At the RPBE level, C diffusion along the coherent interface of Ir(111) with Ru(0001) (matched at 1:1 surface cells, rotated by 0°, Ru strained by 0.5% and 0.5%) (remark: the same calculation in r2SCAN missed its lab check; an idealized interface) shows an energy of the substitutional C above the most stable state of C there of 1.89 eV and an energy of the interstitial C above the most stable state of C there of 0.00 eV.
According to r2SCAN, C diffusion along the coincidence interface of Ir(111) with N-terminated wurtzite AlN(000-1) (4:3 heterointerface supercell, azimuthal angle 30°, misfit strain of 1% and 1% accommodated in AlN) (remark: this method missed its lab check; an idealized interface) has an energy of the substitutional C above the most stable state of C there of 0.89 eV and an energy of the interstitial C above the most stable state of C there of 0.00 eV.
According to PBEsol, C grain-boundary diffusion in fcc Ag along the Σ5 (210)[001] symmetric tilt boundary (remark: the same calculation in r2SCAN missed its lab check) has an energy of the substitutional C above the most stable state of C there of 0.35 eV and an energy of the interstitial C above the most stable state of C there of 0.00 eV.
According to PBEsol, C diffusion along the coincidence interface of Rh(111) with Ta-terminated WC-type TaN(0001) (16:13 heterointerface supercell, azimuthal angle 13.9°, misfit strain of 1.5% and 1.5% accommodated in TaN) (remark: the same calculation in r2SCAN missed its lab check; an idealized interface; metastable, as the host can rebuild around the defect) has an energy of the substitutional C above the most stable state of C there of 2.04 eV.
According to PBEsol, C interface diffusion at the Ru(0001) ∥ TiN(111) CSL interface (N termination) (16:13 heterointerface supercell, azimuthal angle 13.9°, misfit strain of 0.3% and 0.3% accommodated in TiN) (remark: the same calculation in r2SCAN missed its lab check; an idealized interface) has an energy of the substitutional C above the most stable state of C there of 0.41 eV and an energy of the interstitial C above the most stable state of C there of 0.00 eV.
At the r2SCAN level, C diffusion along the coincidence interface of Ru(0001) with N-terminated wurtzite AlN(000-1) (4:3 heterointerface supercell, azimuthal angle 30°, misfit strain of 0.5% and 0.5% accommodated in AlN) (remark: this method missed its lab check; an idealized interface) shows an energy of the substitutional C above the most stable state of C there of 0.75 eV and an energy of the interstitial C above the most stable state of C there of 0.00 eV.
At the PBEsol level, C lattice diffusion in face-centred cubic Cu (remark: the same calculation in r2SCAN missed its lab check) shows an energy of the substitutional C above the most stable state of C there of 1.09 eV and an energy of the interstitial C above the most stable state of C there of 0.00 eV.